Simulation summary

Crystal & Symmetry & Case & Functional & Remark & Result \\
\hline
PbWO$_4$ & I4$_1$/amd & - & r²SCAN & - & hole effective mass m$_h$* harmonically averaged over directions 0.725 m_e; Voigt–Reuss–Hill shear modulus 17.70 GPa; VRH Young's modulus 49.06 GPa; elastic stiffness coefficient c$_{11}$ 118.8 GPa; elastic stiffness coefficient c$_{12}$ 34.03 GPa \\
C$_{10}$H$_8$I$_2$N$_2$Pt & C2/c & at 4 GPa & optB88-vdW & doubtful & hole effective mass m$_h$* harmonically averaged over directions 2.208 m_e \\
Mg6GeO8 & Fm-3m & - & HSE & doubtful & hole effective mass m$_h$* harmonically averaged over directions 1.201 m_e \\
GaS & Cmcm & - & r²SCAN+D3(BJ) & - & hole effective mass m$_h$* harmonically averaged over directions 0.482 m_e \\